{"formula": "sodium lanthanum plutonium selenide Na2LaPuSe4", "sg": "P2/m, monoclinic", "xc": "r2SCAN+rVV10", "nearest neighbours (Pu–Se) [Å]": 2.93, "nearest neighbours (La–Se) [Å]": 3.00, "nearest neighbours (Na–Se) [Å]": 3.02}
{"formula": "YbUSi2O7", "sg": "C2, monoclinic", "xc": "r2SCAN+U", "nearest neighbours (Si–O) [Å]": 1.63, "nearest neighbours (Yb–O) [Å]": 2.28, "nearest neighbours (U–O) [Å]": 2.30}
{"formula": "scandium rhodium arsenide Sc2RhAs2", "sg": "P6_3/mmc, hexagonal", "xc": "r2SCAN meta-GGA", "nearest neighbours (Rh–As) [Å]": 2.43, "nearest neighbours (Sc–As) [Å]": 2.79}
{"formula": "Ta-Fe-Pd compound TaFePd14", "sg": "P4/mmm, tetragonal", "xc": "r2SCAN meta-GGA", "nearest neighbours (Fe–Pd) [Å]": 2.71, "nearest neighbours (Pd–Pd) [Å]": 2.71, "nearest neighbours (Ta–Pd) [Å]": 2.71}
{"formula": "gadolinium plutonium bromide GdPuBr6", "sg": "C2, monoclinic", "xc": "r2SCAN+rVV10", "nearest neighbours (Gd–Br) [Å]": 2.82, "nearest neighbours (Pu–Br) [Å]": 2.87}
{"formula": "La-Pt-Sn compound La2Pt6Sn", "sg": "C2/m, monoclinic", "xc": "r2SCAN meta-GGA", "nearest neighbours (Pt–Sn) [Å]": 2.63, "nearest neighbours (La–Pt) [Å]": 3.02}
{"formula": "Rh9Ir2Zn", "sg": "P4/mmm", "xc": "r2SCAN meta-GGA", "nearest neighbours (Rh–Ir) [Å]": 2.66, "nearest neighbours (Rh–Rh) [Å]": 2.68, "nearest neighbours (Rh–Zn) [Å]": 2.69}
{"formula": "RbNdP4O12", "sg": "P2_1/c, monoclinic", "xc": "r2SCAN meta-GGA", "nearest neighbours (P–O) [Å]": 1.48, "nearest neighbours (Nd–O) [Å]": 2.38, "nearest neighbours (Rb–O) [Å]": 2.90}
{"formula": "Rb8H3Cl4F", "sg": "R-3m", "xc": "r2SCAN+rVV10", "nearest neighbours (Rb–F) [Å]": 2.93, "nearest neighbours (Rb–H) [Å]": 3.00, "nearest neighbours (Rb–Cl) [Å]": 3.21}
{"formula": "Ba-Sr-Ca compound Ba2SrCa", "sg": "P2/m, monoclinic", "xc": "r2SCAN meta-GGA", "nearest neighbours (Ba–Ba) [Å]": 4.13, "nearest neighbours (Ba–Ca) [Å]": 4.22, "nearest neighbours (Ba–Sr) [Å]": 4.24}
{"formula": "Mg-Ir-Zn compound Mg17IrZn11", "sg": "Cm, monoclinic", "xc": "r2SCAN meta-GGA", "nearest neighbours (Ir–Zn) [Å]": 2.54, "nearest neighbours (Zn–Zn) [Å]": 2.58, "nearest neighbours (Mg–Ir) [Å]": 2.75, "nearest neighbours (Mg–Zn) [Å]": 2.76, "nearest neighbours (Mg–Mg) [Å]": 2.88}
{"formula": "scandium uranium bromide ScUBr6", "sg": "C2/m, monoclinic", "xc": "r2SCAN+rVV10", "nearest neighbours (Sc–Br) [Å]": 2.65, "nearest neighbours (U–Br) [Å]": 2.88}
{"formula": "CsFeScSe3", "sg": "Cmcm", "xc": "r2SCAN+rVV10", "nearest neighbours (Fe–Se) [Å]": 2.41, "nearest neighbours (Sc–Se) [Å]": 2.74, "nearest neighbours (Cs–Se) [Å]": 3.57}
{"formula": "strontium gold rhodium oxide Sr2AuRhO6", "sg": "C2/m, monoclinic", "xc": "r2SCAN meta-GGA", "nearest neighbours (Rh–O) [Å]": 1.86, "nearest neighbours (Au–O) [Å]": 2.00, "nearest neighbours (Sr–O) [Å]": 2.46}
{"formula": "scandium silver carbide Sc2Ag2C", "sg": "R-3m, rhombohedral", "xc": "r2SCAN meta-GGA", "nearest neighbours (Sc–C) [Å]": 2.27, "nearest neighbours (Ag–Ag) [Å]": 2.84}
{"formula": "AuSb2H4F16", "sg": "P-1, triclinic", "xc": "r2SCAN+rVV10", "nearest neighbours (H–F) [Å]": 0.97, "nearest neighbours (Sb–F) [Å]": 1.87, "nearest neighbours (Au–F) [Å]": 2.12}
{"formula": "thallium lead yttrium chloride TlPb2YCl8", "sg": "P2/m, monoclinic", "xc": "r2SCAN+rVV10", "nearest neighbours (Y–Cl) [Å]": 2.63, "nearest neighbours (Pb–Cl) [Å]": 2.80, "nearest neighbours (Tl–Cl) [Å]": 3.07}
{"formula": "AgPd2O4", "sg": "Fd-3m", "xc": "r2SCAN meta-GGA", "nearest neighbours (Pd–O) [Å]": 2.07, "nearest neighbours (Ag–O) [Å]": 2.24}
{"formula": "LaYPSe", "sg": "R3m", "xc": "r2SCAN+rVV10", "nearest neighbours (Y–P) [Å]": 2.81, "nearest neighbours (La–P) [Å]": 2.93, "nearest neighbours (Y–Se) [Å]": 2.95}
{"formula": "Pd-Ag-Au compound PdAgAu4", "sg": "C2/m, monoclinic", "xc": "r2SCAN meta-GGA", "nearest neighbours (Au–Au) [Å]": 2.81, "nearest neighbours (Pd–Ag) [Å]": 2.83}
{"formula": "AcAl(PO4)2", "sg": "C2/m, monoclinic", "xc": "r2SCAN meta-GGA", "nearest neighbours (P–O) [Å]": 1.50, "nearest neighbours (Al–O) [Å]": 1.81, "nearest neighbours (Ac–O) [Å]": 2.60}
{"formula": "Mg-Rh-Ir-In compound Mg3Rh2IrIn3", "sg": "P-62m, hexagonal", "xc": "r2SCAN meta-GGA", "nearest neighbours (Mg–Ir) [Å]": 2.64, "nearest neighbours (Mg–Rh) [Å]": 2.76, "nearest neighbours (Rh–In) [Å]": 2.85}
{"formula": "europium rhodium boride Eu2Rh5B4", "sg": "Fmmm, orthorhombic", "xc": "r2SCAN meta-GGA", "nearest neighbours (Rh–B) [Å]": 2.12, "nearest neighbours (Eu–B) [Å]": 3.02}
{"formula": "silver plutonium fluoride AgPuF6", "sg": "R-3, rhombohedral", "xc": "r2SCAN meta-GGA", "nearest neighbours (Pu–F) [Å]": 2.08, "nearest neighbours (Ag–F) [Å]": 2.35}